* AlN(10-10) terminated by Al–OH and N–H groups (one per surface Al and N, respectively), reaction O-H* + ZnEt2 → O-ZnEt* + C2H6 (first ligand exchange), 0.93 nm² cell: r2SCAN+rVV10 (remark: this method missed its lab check on barriers) ΔE‡ relative to the adsorbed reactants 0.73 eV, E(TS) − E(separated reactants) -0.26 eV, activation barrier for the reverse reaction, starting from the adsorbed products 1.53 eV, overall barrier height including desorption, max(Ej − Ei) over all states i and later states j 0.73 eV
* β-Si3N4(0001) with 6.0 NH2 and 6.0 NH per nm², band of the antisymmetric N-H stretch of hydrogen-bonded NH2 bonded to Si (one mode per cell) at the reacting site after the step N-H* + Ru(EtCp)(dmpd) → N-Ru(EtCp)* + Hdmpd (dmpd = 2,4-dimethylpentadienyl), 1.5 nm² cell: r2SCAN+rVV10 (remark: not checked against measurements; the product may have lower forms) out-of-plane IR intensity per cell 16 km/mol
* SiHCl2 adsorbed on Si-terminated CoSi2(111) precovered with 1.3 iPr-amd per nm², 1.49 nm² cell, iPr-amd: N,N'-diisopropylacetamidinate: rev-vdW-DF2 d(Si_ads–Co_surf), shortest 2.25 Å, shortest bond from adsorbate Si to surface Si 2.88 Å, Cl-Si bond length of the adsorbed species 2.15 Å, Si-H bond length of the adsorbed species 1.49 Å
* AlAs (space group F-43m), primary knock-on arsenic atom, bonded to 4 Al, 144-atom cell at 0 K, kicked along [0.75 0.4 1], 54° from pointing at a bonded neighbour, on a line that passes 1.4 Å from the As atom 3.8 Å ahead, one trajectory after a recoil of 17.2 eV: RPBE on r2SCAN geometries (remark: not checked against measurements) trajectory's peak potential energy above that of the defect-free crystal 12.58 eV
* amorphous mixed oxide of indium, gallium and zinc in the atomic proportions 5:1:6, In atom (bonded to 5 O; 2.83 Å from the defect) at an O vacancy holding one H (charge +1; as H on metal; the missing O was bonded to 3 In and 1 Zn; nearest metals Zn at 2.0 Å, In at 2.3 Å, In at 2.4 Å, In at 2.8 Å and In at 2.8 Å): LAK on r2SCAN geometries (remark: such values missed their lab check, which had only other elements; a learned potential made the glass; the sign means little, as η is near 1) quadrupole coupling constant C_Q of ¹¹⁵In -190 MHz
* H-terminated Ge(111) (one H per surface Ge atom), etch step (*Ge)GeF3 + HF(g) + H2O(g) → *GeH + GeF4(g) + H2O(g) (HF breaking the last Ge-Ge back bond, with H2O as the proton's relay; once the site has reacted with 2 HF), 1.25 nm² cell: rev-vdW-DF2//r2SCAN+rVV10 (remark: not checked against measurements; a better way to the gas may need less; may include the relief of strain in an etched pit; other bonds change too; the product probably lies well above its usual form) product desorption energy (total for both gas molecules) 0.88 eV
* otherwise H-terminated InN(0001), reaction NH3(g) + Cl* → NH2* + HCl(g) (exchange with a surface group; the molecule's H atom bonds to the surface group's Cl atom, and the rest of the molecule stays on the surface) at a surface In atom, H on three top atoms in four, a neighbouring In bears H, 1.30 nm² cell: rev-vdW-DF2//r2SCAN+rVV10 (remark: not checked against measurements) binding energy before reaction (negative if bound) -1.62 eV, reaction energy from separated reactants to separated products 0.75 eV
* Ta5N6 (space group P63/mcm), F migration by the interstitial mechanism, in the fastest direction, along [001], under 1 bar each of HF and H2, as if the solution stayed dilute and no compound formed: RPBE + harmonic transition-state theory on rescaled r2SCAN geometries and vibrations (remark: not checked against measurements; the real crystal is probably full of vacancies, unlike this ideal one; one saddle of the network is mostly a move of host atoms, with an assumed prefactor) common logarithm of the permeability coefficient in atoms per metre per second at 100 °C -54.8, common logarithm of the permeability coefficient in atoms per metre per second at 400 °C -22.8, common logarithm of the permeability coefficient in atoms per metre per second at 800 °C -7.9